Calculated properties

| Compound | Space group | Case | Theory | Remark | Result |
|---|---|---|---|---|---|
| ordered Hf0.5Zr0.5O2 | Pc, no. 7 | W_{Hf}-H_{i} associate, μ_tot(q = +2) = 1 μB, μ_tot(q = +1) = 2 μB, q = +2 in a metastable atomic configuration | r²SCAN | the pair isn't bound at some charges; such barriers missed their lab check, and real ones can be far lower | classical e⁻ capture barrier (CCD curve crossing, q_initial = +2) 0.56 eV; Marcus-theory energy barrier to electron capture, initial charge +2 0.49 eV |
| gaseous Ir(thd) | - | name: (2,2,6,6-tetramethyl-3,5-heptanedionato)iridium | binary-encounter-Bethe (BEB) theory on G0W0 levels//ωB97X-D3(BJ) | not checked against measurements | total EI cross section (50 eV) 41.0 Å²; total EI cross section (70 eV) 43.0 Å²; total EI cross section (100 eV) 41.7 Å²; total EI cross section (200 eV) 33.0 Å²; total EI cross section (500 eV) 19.4 Å²; total EI cross section (1000 eV) 11.8 Å² |
| β-Ga2O3 | - | Li_{Ga} defect, charge 0, spin 1, on the Ga site with 4 O at a mean 1.84 Å, about C1 symmetry, nucleus: Ga with 6 O at 1.92 to 2.08 Å, 4.41 Å from the atom with the most spin | PBEsol on HSE06 geometries | - | e²qQ/h for ⁶⁹Ga -7.36 MHz; spin density integrated over the atom's Voronoi cell -0.005 electrons |
| Ca adatom on a free-standing 1T-PtS2 monolayer with a nearest-neighbour S divacancy across the layer, one vacancy in the top and one in the bottom face | - | - | HSE06+rVV10 on r2SCAN+rVV10 geometries | not checked against measurements; the empty opening is metastable | through-plane migration barrier across the sheet from the landing site 2.41 eV |
| fluorine-passivated Si(100)-2×1 surface with a single F on every dimer atom | - | Ta atom (bonded to 5 Cl, and to F of the surface) of intact adsorbed TaCl5, adsorption density 0.85 nm⁻² | r2SCAN on r2SCAN+rVV10 geometries | - | atoms-in-molecules (AIM) charge on Ta in the ground state 2.53 e |
| cubic ScN | Fm-3m, no. 225 | shear plane (111), shear direction [11-2], remaining stresses zero | GGA-PBEsol | past the first instability in r2SCAN | shear stress (true) at 52.5% applied shear strain 41.2 GPa |
| bare (100) face of TiN | - | adsorbed product of the step CoCp(CO)2 → Co(C5H5)(CO)* + CO*, adsorption density 0.86 nm⁻² | r2SCAN on r2SCAN+rVV10 geometries | the product may have lower forms | post-adsorption work function φ 3.65 eV |
| (0001) surface of β-Si3N4 covered with NH2 (6.0 nm⁻²) and NH (6.0 nm⁻²) | - | reaction N-H* + Ge(OMe)4 → N-Ge(OMe)3* + MeOH (first ligand exchange), simulation cell of area 1.50 nm² | transition-state theory on HSE06-D3(BJ)//r2SCAN+rVV10 with a ωB97M-V cluster correction | r2SCAN+rVV10 missed its lab check on barriers | common logarithm of the rate coefficient in s⁻¹ for reaction from the adsorbed state at T = 100 °C 4.8; common logarithm of the rate coefficient in s⁻¹ for reaction from the adsorbed state at T = 200 °C 6.6; common logarithm of the rate coefficient in s⁻¹ for reaction from the adsorbed state at T = 300 °C 7.7; common logarithm of the rate coefficient in s⁻¹ for reaction from the adsorbed state at T = 400 °C 8.6 |
| bare Rh(111) | - | Br atom (bonded to Si, and to Rh of the surface; one of 3 alike) of intact adsorbed SiBr4, coverage 1.01 per nm² | r2SCAN ΔSCF on r2SCAN+rVV10 geometries | its lab check passed, but had no case like this; at best metastable, as a reacted form is lower | Br 3d5/2 core-level binding energy relative to EF (calibrated against one experimental peak) 70.30 eV |
| adsorbate-free W(110) | - | band of the bend of CH bonded to two C and W (the 6th highest in wavenumber of 7 such; one mode per cell) at the reacting site after the step aniline → NHPh* + H* (aniline dissociates at a bond to H), simulation cell of 1.1 nm² | r2SCAN+rVV10 | such values missed their lab check in r2SCAN+rVV10; the product may have lower forms | harmonic wavenumber 786 1/cm |
| NbN | P-6m2 | Bi migration by the vacancy mechanism, on N's site, paired with a vacancy of N | r²SCAN | not checked against measurements; an upper bound; activation energies built on it missed their lab check | barrier to migration parallel to the (001) plane 4.25 eV; upper bound on the migration barrier for three-dimensional diffusion 4.85 eV; maximum saddle-point energy of the dopant-moving jumps, with the lowest dopant–vacancy pair as zero 3.43 eV |
| layered hexagonal (held flat) Al0.75Sc0.25N with Hf on 6.25% of the cation sites and compensating vacancies on 2.08% of the cation sites | - | clamped to the wurtzite phase's (0001) plane at -2% biaxial strain, one quasi-random Al32Sc12Hf3N48 cell | HSE06 on r2SCAN+rVV10 geometries | not checked against measurements | relative energy (wurtzite film = 0) 316.3 meV per formula unit |